Calculated properties

[DFT (r2SCAN)] amorphous indium zinc oxide with an atomic In:Zn ratio of 1:2, O atom (neighbours Zn at 1.98 Å (which has 4 O), In at 2.06 Å (5 O), In at 2.10 Å (5 O); 2.53 Å from the defect) at an O vacancy (charge 0; the missing O was bonded to 2 In and 2 Zn; nearest metals In at 2.0 Å, Zn at 2.0 Å, Zn at 2.1 Å, In at 2.4 Å and Zn at 3.4 Å) (remark: not checked against measurements; a learned potential made the glass; it may ionize in a larger cell; with the core hole its sign may differ): initial-state O 1s binding-energy shift (relative to its element's mean in the defect-free film) = 0.01 eV, initial-state O 1s binding-energy shift (relative to the same atom without the defect) = 0.63 eV
[DFT (r2SCAN)] low-density amorphous InGaZnO4 (5.53 g/cm³), O atom (bonded to 2 In and 1 Ga; 3.54 Å from the defect) at interstitial H (charge +1; as a hydroxyl; nearest metals Ga at 2.5 Å, In at 2.7 Å, In at 2.7 Å, In at 2.8 Å and Zn at 3.1 Å) (remark: not checked against measurements; a learned potential made the glass; without the cell's charged background, about 0.2 eV higher per unit of positive charge; with the core hole its sign may differ): initial-state O 1s binding-energy shift (relative to its element's mean in the defect-free film) = -0.23 eV, initial-state O 1s binding-energy shift (relative to the same atom without the defect) = 0.15 eV
[DFT (r2SCAN)] amorphous InGaZnO_x (In/Ga/Zn molar ratio 1/2/1), O atom (bonded to 1 In and 2 Ga; 2.61 Å from the defect) at an O vacancy holding one H (charge -1; as H on metal; the missing O was bonded to 1 In, 2 Ga and 1 Zn; nearest metals Ga at 1.8 Å, In at 2.0 Å, In at 2.2 Å, Zn at 2.5 Å and In at 3.2 Å) (remark: not checked against measurements; a learned potential made the glass; the structure isn't a minimum in HSE06; metals trap two of the electrons, and in HSE06 such forms are almost never as stable as charge +1; without the cell's charged background, about 0.2 eV higher per unit of positive charge; with the core hole its sign may differ): initial-state O 1s binding-energy shift (relative to its element's mean in the defect-free film) = -0.20 eV, initial-state O 1s binding-energy shift (relative to the same atom without the defect) = -0.01 eV
[DFT (r2SCAN)] amorphous In-Ga-Zn oxide (In:Ga:Zn = 2:1:1), O atom (bonded to 2 In and 2 Ga; 2.60 Å from the defect) at an O vacancy (charge 0; the missing O was bonded to 2 Ga and 1 Zn; nearest metals Zn at 1.5 Å, Ga at 1.6 Å, Ga at 2.3 Å, Ga at 2.5 Å and Ga at 3.4 Å) (remark: not checked against measurements; a learned potential made the glass; with the core hole its sign may differ): initial-state O 1s binding-energy shift (relative to its element's mean in the defect-free film) = 0.33 eV, initial-state O 1s binding-energy shift (relative to the same atom without the defect) = 0.07 eV
[DFT (r2SCAN)] amorphous indium gallium oxide with an atomic In:Ga ratio of 3:1, O atom (neighbours In at 2.09 Å (which has 5 O), In at 2.11 Å (6 O), In at 2.20 Å (6 O); 2.98 Å from the defect) at an O vacancy holding one H (charge -1; as H on metal; the missing O was bonded to 3 In and 1 Ga; nearest metals In at 2.1 Å, Ga at 2.2 Å, In at 2.5 Å, In at 2.7 Å and In at 3.7 Å) (remark: not checked against measurements; a learned potential made the glass; it may ionize in a larger cell; metals trap two of the electrons, and in HSE06 such forms are almost never as stable as charge +1; without the cell's charged background, about 0.2 eV higher per unit of positive charge; with the core hole its sign may differ): initial-state O 1s binding-energy shift (relative to its element's mean in the defect-free film) = -0.64 eV, initial-state O 1s binding-energy shift (relative to the same atom without the defect) = -1.01 eV
[DFT (r2SCAN)] amorphous In-Ga-Zn oxide (In:Ga:Zn = 2:1:2), O atom (bonded to 2 Ga and 1 Zn; 3.22 Å from the defect) at an O vacancy holding one H (charge +1; as H on metal; the missing O was bonded to 1 In, 1 Ga and 1 Zn; nearest metals Ga at 1.6 Å, Zn at 2.0 Å, In at 2.4 Å, Zn at 3.5 Å and Zn at 3.7 Å) (remark: not checked against measurements; a learned potential made the glass; without the cell's charged background, about 0.2 eV higher per unit of positive charge; with the core hole its sign may differ): initial-state O 1s binding-energy shift (relative to its element's mean in the defect-free film) = -0.04 eV, initial-state O 1s binding-energy shift (relative to the same atom without the defect) = 0.28 eV
[DFT (r2SCAN)] amorphous gallium zinc oxide with an atomic Ga:Zn ratio of 1:1, O atom (bonded to 2 Ga and 2 Zn; 3.93 Å from the defect) at interstitial H (charge -1; as a hydroxyl; nearest metals Zn at 2.5 Å, Ga at 2.6 Å, Zn at 2.6 Å, Zn at 2.6 Å and Zn at 2.6 Å) (remark: not checked against measurements; a learned potential made the glass; it may ionize in a larger cell; metals trap two of the electrons, and in HSE06 such forms are almost never as stable as charge +1; includes a lasting rearrangement of the glass; without the cell's charged background, about 0.2 eV higher per unit of positive charge; with the core hole its sign may differ): initial-state O 1s binding-energy shift (relative to its element's mean in the defect-free film) = 0.68 eV, initial-state O 1s binding-energy shift (relative to the same atom without the defect) = 0.08 eV
[DFT (r2SCAN)] amorphous InGaZnO_x (In/Ga/Zn molar ratio 4/1/1), O atom (bonded to 2 In and 1 Ga; 3.69 Å from the defect) at interstitial H (charge +1; as a hydroxyl; nearest metals Zn at 2.4 Å, In at 2.5 Å, In at 2.6 Å, In at 2.7 Å and In at 2.7 Å) (remark: not checked against measurements; a learned potential made the glass; without the cell's charged background, about 0.2 eV higher per unit of positive charge; with the core hole its sign may differ): initial-state O 1s binding-energy shift (relative to its element's mean in the defect-free film) = 0.54 eV, initial-state O 1s binding-energy shift (relative to the same atom without the defect) = 0.51 eV
[DFT (r2SCAN)] amorphous gallium zinc oxide with an atomic Ga:Zn ratio of 1:5, O atom (bonded to 5 Zn; 2.91 Å from the defect) at an O vacancy (charge +2; the missing O was bonded to 4 Zn; nearest metals Zn at 2.1 Å, Zn at 2.3 Å, Zn at 2.3 Å, Zn at 2.4 Å and Zn at 2.9 Å) (remark: not checked against measurements; a learned potential made the glass; without the cell's charged background, about 0.2 eV higher per unit of positive charge; with the core hole its sign may differ): initial-state O 1s binding-energy shift (relative to its element's mean in the defect-free film) = 0.48 eV, initial-state O 1s binding-energy shift (relative to the same atom without the defect) = 0.66 eV
[DFT (r2SCAN)] amorphous indium zinc oxide with an atomic In:Zn ratio of 1:1, O atom (bonded to 4 In; 3.34 Å from the defect) at an O vacancy holding two H (charge +2; as one H on metal and a hydroxyl; the missing O was bonded to 4 In; nearest metals In at 2.0 Å, In at 2.1 Å, In at 2.4 Å, In at 2.6 Å and In at 3.5 Å) (remark: not checked against measurements; a learned potential made the glass; without the cell's charged background, about 0.2 eV higher per unit of positive charge; with the core hole its sign may differ): initial-state O 1s binding-energy shift (relative to its element's mean in the defect-free film) = 0.59 eV, initial-state O 1s binding-energy shift (relative to the same atom without the defect) = 0.05 eV
[DFT (r2SCAN)] amorphous In-Ga-Zn oxide (In:Ga:Zn = 2:3:1), O atom (neighbours Ga at 1.79 Å (which has 4 O), In at 2.09 Å (6 O); 3.47 Å from the defect) at an O vacancy (charge +2; the missing O was bonded to 1 In, 1 Ga and 1 Zn; nearest metals In at 2.8 Å, Zn at 2.9 Å, Ga at 3.1 Å, In at 3.3 Å and Ga at 3.5 Å) (remark: not checked against measurements; a learned potential made the glass; includes a lasting rearrangement of the glass; without the cell's charged background, about 0.2 eV higher per unit of positive charge; with the core hole its sign may differ): initial-state O 1s binding-energy shift (relative to its element's mean in the defect-free film) = -0.42 eV, initial-state O 1s binding-energy shift (relative to the same atom without the defect) = 0.68 eV
[DFT (r2SCAN)] amorphous InGaZnO_x (In/Ga/Zn molar ratio 1/4/1), O atom (bonded to 2 Ga and 1 Zn; 2.52 Å from the defect) at an O vacancy holding one H (charge +1; as H on metal; the missing O was bonded to 3 Ga; nearest metals Ga at 1.8 Å, Ga at 2.0 Å, Ga at 2.1 Å, Ga at 2.8 Å and Ga at 3.4 Å) (remark: not checked against measurements; a learned potential made the glass; without the cell's charged background, about 0.2 eV higher per unit of positive charge; with the core hole its sign may differ): initial-state O 1s binding-energy shift (relative to its element's mean in the defect-free film) = -0.37 eV, initial-state O 1s binding-energy shift (relative to the same atom without the defect) = 0.29 eV
[DFT (r2SCAN)] amorphous In-Ga oxide (In:Ga = 1:1), O atom (bonded to 4 In; 3.06 Å from the defect) at an O vacancy (charge 0; the missing O was bonded to 1 In and 2 Ga; nearest metals Ga at 1.6 Å, In at 1.6 Å, Ga at 2.7 Å, Ga at 3.0 Å and In at 3.2 Å) (remark: not checked against measurements; a learned potential made the glass; with the core hole its sign may differ): initial-state O 1s binding-energy shift (relative to its element's mean in the defect-free film) = -0.56 eV, initial-state O 1s binding-energy shift (relative to the same atom without the defect) = -0.34 eV
[DFT (r2SCAN)] amorphous InGaZnO_x (In/Ga/Zn molar ratio 3/1/2), O atom (bonded to 1 In and 2 Ga; 2.74 Å from the defect) at an O vacancy holding two H (charge +2; as one H on metal and a hydroxyl; the missing O was bonded to 2 In and 1 Ga; nearest metals Ga at 1.8 Å, In at 2.2 Å, In at 2.4 Å, Ga at 3.4 Å and Zn at 3.5 Å) (remark: not checked against measurements; a learned potential made the glass; without the cell's charged background, about 0.2 eV higher per unit of positive charge; with the core hole its sign may differ): initial-state O 1s binding-energy shift (relative to its element's mean in the defect-free film) = 0.64 eV, initial-state O 1s binding-energy shift (relative to the same atom without the defect) = 0.20 eV
[DFT (r2SCAN)] amorphous InGaZnO_x (In/Ga/Zn molar ratio 5/1/3), O atom (bonded to 2 In, 1 Ga and 1 Zn; 2.86 Å from the defect) (the higher in shift of 2 such) at an O vacancy holding one H (charge +1; as H on metal; the missing O was bonded to 2 In and 1 Zn; nearest metals In at 2.1 Å, In at 2.1 Å, Zn at 2.2 Å, In at 3.2 Å and Zn at 3.2 Å) (remark: not checked against measurements; a learned potential made the glass; without the cell's charged background, about 0.2 eV higher per unit of positive charge; with the core hole its sign may differ): initial-state O 1s binding-energy shift (relative to its element's mean in the defect-free film) = 0.86 eV, initial-state O 1s binding-energy shift (relative to the same atom without the defect) = 0.14 eV
[DFT (r2SCAN)] amorphous InGaZnO_x (In/Ga/Zn molar ratio 5/1/6), O atom (bonded to 1 In, 2 Ga and 1 Zn; 3.00 Å from the defect) at interstitial H (charge -1; as H on metal; nearest metals Ga at 1.6 Å, Ga at 2.4 Å, Zn at 2.4 Å, Zn at 2.9 Å and In at 3.2 Å) (remark: not checked against measurements; a learned potential made the glass; usually not the lowest form at this charge; without the cell's charged background, about 0.2 eV higher per unit of positive charge; with the core hole its sign may differ): initial-state O 1s binding-energy shift (relative to its element's mean in the defect-free film) = 0.60 eV, initial-state O 1s binding-energy shift (relative to the same atom without the defect) = -0.20 eV